Computed values

HSE06 gives Pt8SeS7 (space group P1) (-1.6% uniaxial strain along [010]) a longest center-to-vertex distance in the S coordination polyhedron of 2.371 Å and an avg. transverse strain ε$_{T}$ of 0.545 %.